Calculated properties

Crystal, Space group, Case, Method, Result
(110) CaCu2O4 surface, I41/a, -, r²SCAN, E_surf 1.49 J/m2
Li2C2 (lithium carbide), Immm, -, "Meep, on r2SCAN with the gap of HSE06", wire-grid extinction ratio (ER) at λ = 248 nm 2.1 dB; wire-grid polarizer transmittance at 248 nm 92 %
(11-26) ordered Mg0.2Hg0.8Te surface, R3m, -, r2SCAN+rVV10, E_surf 0.38 J/m2
Ag2HgSiO4, Fmm2, -, "r2SCAN+rVV10 with independent particles and HSE06's gap, at long wavelengths", static birefringence Δn (IPA) 0.116; long-wavelength refractive index (IPA) 2.12
(021) InGaSeS2 surface, Cc, -, r²SCAN, E_surf 0.46 J/m2
La2Sc2Si2O, I4/mmm, -, "Meep, on r2SCAN", photomask dense-line image contrast 94.1 %; mask ΔBF between two pitches 7.7 nm
CaZr2Ir2, I4/mmm, spin-orbit: if heavy, "the Boltzmann equation for a metal (on r2SCAN's electron-phonon coupling, with PBEsol's spin-orbit correction)", "intrinsic (phonon-limited) resistivity ρ at 300 K 40.62 uOhm cm; lowest principal value of ρe-ph at 300 K from r2SCAN with any correction for spin-orbit interaction 28.20 uOhm cm; ratio of worst-direction to best-direction resistivity in r2SCAN, after any SOC correction 12.08; electron mean free path λ at 300 K (r2SCAN, with any SOC correction) 4.7 nm; τ_Drude (300 K, r2SCAN, SOC-corrected where applicable) 10.5 fs; ρ(300 K) for 8 nm × 8 nm wire (r2SCAN, SOC-corrected where applicable) 37.6 uOhm cm"
MgBe2Se3, Cc, -, Boltzmann equation in r2SCAN, "coherence fraction κC/(κP + κC) at 300 K from r2SCAN BTE calculations 0.98 %; max/min LTC anisotropy at 300 K (DFT-r2SCAN + BTE) 1.06; minimum over directions of the r2SCAN lattice thermal conductivity (LTC) at 300 K 19.0 W m-1 K-1; average relative linewidth ⟨Γ/ω⟩ at 300 K from the r2SCAN phonon Boltzmann equation 0.60 %; average κL at 300 K (BTE, r2SCAN) 19.42 W m-1 K-1"
(103) stannite-type Cu2CdSiTe4 surface, -, -, r2SCAN+rVV10, E_surf 0.54 J/m2
Ra2Mn(OH)6, P21/c, -, "HSE06, on the structure from r2SCAN+U", optical dielectric constant 3.00
AgAlS2 (silver aluminum disulfide), P3m1, -, r²SCAN, K0 84 GPa
Ag2In2Te3S, C2, -, r2SCAN+rVV10, heat of formation -0.37 eV/atom